Calculated properties

Q: What does r²SCAN give for a Zn atom (neighbours O at 1.93, 1.99, 2.02 and 2.04 Å; H at 1.67 Å; nearest metal In at 2.95 Å; 1.67 Å from the defect) at interstitial H (charge 0; as H on metal; nearest metals Zn at 1.7 Å, In at 1.9 Å, Ga at 2.8 Å, Zn at 2.8 Å and In at 2.9 Å) in amorphous InGaZnO$_{4}$ (remark: a learned potential made the glass; the structure isn't a minimum in HSE06; the isotropic part lacks core polarization; this form is never the stable one in HSE06)?
A: The isotropic ⁶⁷Zn hyperfine coupling is -35.5 MHz, the principal ⁶⁷Zn hyperfine value (smallest in size) is -16.5 MHz, the principal ⁶⁷Zn hyperfine value (middle in size) is -38.0 MHz and the principal ⁶⁷Zn hyperfine value (largest in size) is -52.1 MHz.